DFT results

CsEuO2 in P63/mmc by DFT-HSE06 -> theoretical least direct gap 3.45 eV
triclinic Lu3AgO6 in P-1 by DFT-HSE06 -> theoretical least direct gap 2.44 eV, theoretical band gap with spin-orbit coupling 2.11 eV